Relaxed structures from a DFT study of a free-standing (111) film of 5 cation layers cut from polar orthorhombic (Pca21) Hf0.5Zr0.5O2; polar axis c, Hf and Zr in alternate planes, with 1 × (F⁻ added on the positive face and H⁺ added on the negative face) per 45 Å² cell

They can include metastable forms, forms that only their symmetry keeps from distorting, and reference structures, such as a clean host or a free molecule. Many lattices were held, and may come from another functional. Learned potentials proposed many of the starting structures, and made any amorphous part.

A film (1 F, 1 H, 10 Hf, 40 O and 10 Zr atoms), relaxed in r2SCAN+rVV10:
62
Lattice="7.1419 0 0 3.5415 6.3552 0 0 0 29.4" pbc="T T F"
F 5.985 4.601 7.013
O 0.81 0.255 7.549
O 8.739 5.739 7.578
O 3.671 2.555 7.728
Zr 3.538 4.91 8.229
O 6.901 2.553 8.443
Hf 5.235 1.31 8.482
Zr 1.84 1.695 8.453
Hf 7.193 4.639 8.577
O 3.379 0.296 9.117
O 9.065 3.734 9.252
O 5.083 4.639 9.495
O 6.368 0.032 9.734
O 4.646 2.054 10.381
O 1.592 1.422 10.489
O 7.245 4.624 10.779
Zr 3.488 0.452 11.255
Zr 5.351 3.707 11.339
Hf 8.818 3.363 11.414
Hf 7.173 0.237 11.553
O 3.338 4.499 11.634
O 6.969 2.294 12.05
O 5.452 5.776 12.229
O 5.174 0.211 12.354
O 2.864 2.034 12.593
O 8.186 4.075 13.349
O 5.157 3.437 13.455
O 7.25 0.283 13.786
Zr 7.031 2.465 14.189
Zr 8.913 5.715 14.3
Hf 5.23 5.359 14.368
O 3.363 0.156 14.511
Hf 3.586 2.258 14.481
O 3.371 4.304 15.01
O 5.437 1.444 15.17
O 1.598 2.195 15.268
O 6.442 4.064 15.545
O 4.642 6.048 16.314
O 8.731 5.48 16.417
O 3.655 2.307 16.727
Zr 3.445 4.486 17.133
Zr 1.79 1.358 17.235
Hf 5.223 1.05 17.358
O 6.922 2.17 17.436
Hf 7.142 4.299 17.419
O 6.932 6.314 17.976
O 8.977 3.469 18.091
O 5.171 4.158 18.218
O 10.033 6.088 18.496
O 1.601 1.173 19.318
O 4.605 1.744 19.297
O 7.223 4.35 19.694
Zr 3.476 0.115 20.181
Hf 8.725 2.999 20.169
Zr 5.31 3.478 20.163
O 3.296 4.112 20.389
Hf 10.567 6.347 20.391
O 6.912 2.118 20.913
O 5.278 5.52 20.988
O 8.723 6.144 21.152
O 2.792 1.763 21.53
H 2.492 1.45 22.387
